First-principles data

[derived from a calculation of effective masses (r2SCAN on HSE06+D3's structure, without spin-orbit coupling)] HfZrSe6 in Pm: minimum in-plane me* (r2SCAN) = 0.12 mₑ, in-plane electron effective mass anisotropy m*_max/m*_min (r2SCAN) = 56.8